Computed values

orthorhombic Cs2AuBi (Cmcm) / LDA (remark: doubtful: it includes the strain energy of another functional's geometry) / formation energy per atom: -0.4 eV atom⁻¹